| Formula | Space group | Method | Result |
|---|---|---|---|
| trigonal Y2Rh12Si7 | #147 | r2SCAN | zz component of the Y electric-field-gradient tensor in its principal axis system -1.45 ×10²¹ V/m²; electric field gradient asymmetry η at the yttrium nucleus 0.00 |
| tetragonal TaMoNi14 | #123 | r2SCAN | 5d-projected electron count per Ta site in the occupied bands 4.1; E_F-referenced center of mass of the occupied Ta 5d partial DOS -3.72 eV; 4d-projected electron count per Mo site in the occupied bands 5.4; E_F-referenced center of mass of the occupied Mo 4d partial DOS -3.62 eV; 3d-projected electron count per Ni site in the occupied bands 8.8; E_F-referenced center of mass of the occupied Ni 3d partial DOS -2.18 eV |